Simulation summary

We ran HSE on the (110) surface of RuCo4Ni3 (space group Pmm2) (6.1 Å film) (remark: doubtful) and found that its work function is 4.44 eV.
When a 2D slab of monoclinic Pt3Se4Te2 (space group #8) (number of layers: 1) is calculated with r2SCAN+D3(BJ)-ATM, the cleavage energy is 0.35 J/m2.
When a neutral nitrogen-site vacancy in hexagonal Zr4GaSnN2 (space group #187) (32-atom supercell, referenced to the pure elements) is calculated with GGA-PBEsol (remark: doubtful), the defect formation energy is 4.55 eV.
When orthorhombic SrPb2Te3 (space group #71) is calculated with DFT-LDA, the hole mass (harmonic mean over directions) is 0.167 m_e.
When neutral interstitial copper in trigonal TaWSSe3 (space group #164) (36-atom simulation cell) is calculated with r²SCAN, the density of states within about 0.4 eV of the Fermi level is 0.365 states/eV per atom.
We ran GGA-PBEsol on GaAl2As2Sb (space group Imm2) and found that its lowest optical phonon at the zone centre (negative if imaginary) is 65.41 cm⁻¹.
When a neutral palladium-site vacancy (next to 12 Pd) in tetragonal Pd3Ni (space group #123) (32-atom supercell, Pd-rich conditions) is calculated with PET-OMat-S (machine-learned potential), the defect formation energy is 1.29 eV.
We ran r²SCAN on a neutral tin-site vacancy in monoclinic Ca2SnGeSe4 (space group #10) (32-atom simulation cell) and found that its calculated widest gap near the Fermi level is 1.505 eV and its calculated gap between filled and empty levels is 0.156 eV.
We ran r2SCAN+SOC on substitutional scandium on the zirconium site in cubic YZr3N4 (space group #221) (on 1 of 12 sublattice sites) (remark: doubtful) and found that its substitution energy is -0.52 eV.
When tetragonal MgPd8 (space group #139) is calculated with GGA-PBEsol, the density of states within about 0.2 eV of the Fermi level is 1.213 states/eV per atom, the shear modulus (Hill average) is 62.83 GPa, the Young's modulus (Hill average) is 168.9 GPa, the elastic constant C11 is 285.1 GPa, the elastic constant C12 is 100.0 GPa and the elastic constant C13 is 156.6 GPa.
When the (11-20) surface of CoAg3Al3 (space group R3m) (4.3 Å film) is calculated with GGA-PBEsol, the work function is 4.29 eV.
When tetragonal Ca6SnSiO2 (space group #123) is calculated with AM05, the volume is 21.2 Å³/atom.
We ran HSE12s on the (10-10) face of rhombohedral AuCrTe2 (space group #166) (10.3 Å thick) and found that its net moment is 0.77 μB/atom.
We ran HSE on substitutional lead on the antimony site in rhombohedral SnSb3 (space group #166) (on 1 of 24 sublattice sites) and found that its substitution energy is 0.40 eV.
We ran GGA-PBEsol on the (110) face of tetragonal Co4Ni (space group #87) (7.7 Å thick) and found that its surface energy is 3.10 J/m2.
When substitutional silicon on the phosphorus site in tetragonal KMoPO5Cl (space group #129) (on 1 of 4 sublattice sites) is calculated with HSE, the substitution energy is -0.01 eV.
When Sc3Sn4Si (space group P-6) is calculated with r²SCAN, the density of states within about 0.4 eV of the Fermi level is 0.564 states/eV per atom.
When the neutral nickel self-interstitial in tetragonal BaIrNiAs2 (space group #119) (25-atom supercell, referenced to the pure elements) is calculated with OFR2 (remark: doubtful: it includes the strain energy of another functional's geometry), the defect formation energy is 0.80 eV.
We ran TM on a neutral zinc-site vacancy (site 3 of 4) in monoclinic Hg2Zn4SeTe5 (space group #8) (36-atom supercell, referenced to the pure elements) (remark: doubtful: it includes the strain energy of another functional's geometry) and found that its defect formation energy is 1.98 eV.
We ran HISS on the (100) face of monoclinic CdHgZnS3 (space group #4) (6.0 Å thick) and found that its ionization energy is 6.73 eV.
When substitutional silver on the iridium site (13-fold site) in tetragonal HfIr5Al4 (space group #123) (on 1 of 20 sublattice sites) is calculated with r²SCAN, the density of states within about 0.4 eV of the Fermi level is 0.205 states/eV per atom.
When a neutral S vacancy (site 5 of 8) in a sheet of HfNbSn2S8 (36-atom cell, from the pure elements) is calculated with r²SCAN, the defect formation energy is 2.24 eV.
We ran mBEEF on trigonal ZrTiN2 (space group #164) and found that its calculated band gap is 0.00 eV.
When monoclinic Sb8TeSe2 (space group #12) is calculated with PET-OMAD-S (machine-learned potential) (remark: doubtful: it includes the strain energy of another functional's geometry), the energy of mixing from Sb8Te3 and Sb8Se3 in the R-3m structure is 6.226 meV/atom.
We ran r²SCAN on tetragonal Ti2Ni5Pd (space group #139) and found that its volume is 12.0 Å³/atom.
We ran r2SCAN+SOC on Ba2PI (space group R-3m) and found that its mean electron mass is 0.48 m_e.
We ran r²SCAN on a neutral palladium-site vacancy (site 3 of 3) in tetragonal Y2Pd4Ga3Ge (space group #115) (30-atom simulation cell) and found that its mean outward shift of the defect site's first shell of neighbours is -0.235 Å and its largest shift of a host atom is 0.335 Å.
We ran HSE on Li substituting for Pt in Pt2B (space group P63/mmc) (25% Li) and found that its density of states within about 0.4 eV of the Fermi level is 0.336 states/eV per atom.
We ran r²SCAN on the (001) face of scheelite-type DyVO4 (5.6 Å thick) (remark: doubtful: the cell isn't fully relaxed) and found that its largest spin moment on one atom is 4.894 μB.
When rhombohedral Co6Pd (space group #166) is calculated with MEAM (force field), the shear modulus (Hill average) is 90.25 GPa, the Young's modulus (Hill average) is 237.1 GPa, the elastic constant C11 is 334.8 GPa, the elastic constant C12 is 150.7 GPa, the elastic constant C13 is 141.2 GPa and the elastic constant C33 is 368.6 GPa.
We ran r²SCAN on a (100) film of LaVO3 (about 8 Å thick, with Se for the outermost O) and found that its net moment is 0.40 μB/atom.
When the (110) face of monoclinic Bi2Si2O7 (space group #12) (16.7 Å thick) is calculated with GGA-PBEsol, the electron affinity is 3.73 eV.